| crystal | functional | remark | n-type Schottky barrier height [eV] | p-type Schottky barrier height [eV] |
|---|---|---|---|---|
| hexagonal TaSi₂(10-10)/tetragonal AlInP₂(112) [zincblende (110)] | r²SCAN+rVV10 with HSE06 band edges | this method failed a lab check: a barrier's change between two metals on one substrate | 1.14 | 1.05 |